| Crystal | Space group | System | Functional | Remark | Result |
|---|---|---|---|---|---|
| Pd(AsF6)Br | P1 | - | r2SCAN+rVV10 shifted to the HSE06 gap | - | static refractive index n(0) 2.62; index of refraction at 589 nm 1.35 |
| MnScInSe3 | P21/m, #11 | - | r2SCAN+SOC | - | orbital moment per Mn atom for M ∥ [1 0 −0.15] 0.021 μ_B; orbital magnetic moment of manganese with spins along the b axis 0.020 μ_B |
| BaHgPaCl6 | P-31c, #163 | - | r2SCAN+rVV10 | - | EFG tensor eigenvalue Vzz for Hg 1.57 ×10²¹ V/m²; ηQ(Hg) 0.00 |
| Sc5CoIr4 | P4/mmm, #123 | - | r2SCAN+SOC | - | magnetocrystalline anisotropy K 0.021 MJ/m³; magnetic anisotropy energy (MAE) 0.021 meV per magnetic atom |
| Cd2Zn2TeSe3 | C2, #5 | - | r2SCAN+rVV10 | - | r.m.s. amplitude of vibration of tellurium parallel to the a axis at 298 K 0.120 Å; Te rms displacement from equilibrium along b, ⟨u_b²⟩^(1/2), at 298 K 0.114 Å; root mean square atomic displacement (Te, ∥ c, 298 K) 0.113 Å; r.m.s. amplitude of vibration of selenium parallel to the a axis at 298 K 0.112 Å; Se rms displacement from equilibrium along b, ⟨u_b²⟩^(1/2), at 298 K 0.113 Å; root mean square atomic displacement (Se, ∥ c, 298 K) 0.112 Å |
| potassium triniobate | Cmcm, #63 | Ni incorporated on the Nb sublattice (Ni_Nb), site 8f at 0 0.37 0.06 | r2SCAN with HSE06 band edges | further charges may be stable | classical electron capture barrier for charge state +1 0.19 eV; peak emission energy Eem for electron capture at charge +1 (if radiative) 0.99 eV |
| BaAu2SnSe3S | P1 | - | r2SCAN+rVV10 | - | root-mean-square displacement of Ba along one axis at 298 K 0.155 Å; root-mean-square displacement of Au along one axis at 298 K 0.143 Å; root-mean-square displacement of Sn along one axis at 298 K 0.124 Å; root-mean-square displacement of Se along one axis at 298 K 0.136 Å; root-mean-square displacement of S along one axis at 298 K 0.138 Å |
| NbIr | P4/mmm, #123 | - | r²SCAN | - | abs(CQ) for Ir 140 MHz; highest ν_NQR(Ir) 70.2 MHz |